Computed values

triclinic ordered In₀.₅Al₀.₅Se (P-1, no. 2), (100) surface, 9.9 Å film; HISS; calculated lowest direct bandgap 2.233 eV